{"compound": "Al₃Cu₂NiZrSc₂", "space_group": "Amm2, #38", "system": "+0.75% biaxial strain in the (100) plane", "method": "r²SCAN", "longest Sc bond length in the first coordination shell [Å]": 3.031, "out-of-plane strain ε_⊥ for the (100) orientation [%]": -1.362}
{"compound": "IrSbP", "space_group": "P2₁/c, #14", "system": "+1.6% biaxial strain in the (001) plane", "method": "GGA-PBEsol", "calculated lowest direct bandgap [eV]": 0.936}